DFT results

According to r2SCAN+rVV10, Mn2Sn [P4/nmm] has a ΔHf of -0.06 eV/atom.

According to r2SCAN meta-GGA, ScGeNbO6 [P21/c] has a ΔHf of -2.79 eV/atom.